Computed values

HfTa2C3 (No. 164) by revTPSS → atomic volume 11.4 Å^3/atom
Pb3SnTi2O9 (No. 25) by DFT-PBEsol → calculated electronic band gap 1.98 eV